{"compound": "BaNi2Si2", "space_group": "Cmcm, No. 63", "method": "r2SCAN", "energy given off on taking up solid Cu [eV per Cu atom]": 0.00, "mass that the first step takes up as Cu [%]": 0.0}
{"compound": "Ti2Ni2Si3", "space_group": "Cmcm, No. 63", "method": "r2SCAN", "remark": "the crystal is unstable", "energy given off on taking up solid Cu [eV per Cu atom]": 0.22}